| Compound | Space group | System | Method | Remark | M_tot per cell [μ_B] | Largest on-site spin moment [μ_B] |
|---|---|---|---|---|---|---|
| MgVO2 | C2/m, no. 12 | neutral Li interstitial (Li_i), 32-atom cell | HSE06 | doubtful | 0.250 | 2.564 |
| AgGaSSe | I2_12_12_1, no. 24 | substitutional Sb on the Se site (Sb_Se), 10% Sb | mTASK | - | 1 | 0.267 |
| BaCu3O4 | Cmmm, no. 65 | substitutional Te on the Cu site (Te_Cu) (site 2 of 2), 1 in 12 | r2SCAN+D3(BJ) | doubtful: the moment doesn't fit the electron count, so bands are partly filled on this k-mesh | 4.129 | 0.581 |
| monoclinic Y2O3 | C2/m | Cd substituting for Y (site 1 of 3), 1 in 18 | r2SCAN+rVV10 | - | 1 | 0.235 |
| Li6UO6 | R-3m, no. 166 | substitutional Cl on the O site (Cl_O), 1 in 24 | rVV10+U | - | 1 | 0.840 |
| Cs2NaYCl6 | Fm-3m | Se substituting for Cl, 1 in 24 | vdW-DF2 | - | 1 | 0.841 |
| ordered Sc0.25Ga0.25Al0.25In0.25N | Pm, no. 6 | substitutional Cd on the Sc site (Cd_Sc), 1 in 4 | PBEsol | - | 1 | 0.274 |
| Cd5B3O9F | Cm, no. 8 | neutral Cd vacancy defect (v_Cd) (next to 6 O), 36-atom cell | optB88-vdW | - | 1.999 | 0.174 |